First-principles data

Task: estimate the r2SCAN result for orthorhombic sodium titanium vanadium sulfide (NaTiVS₃) in Cmcm.
Answer: magnetic moment 0.00 μB/atom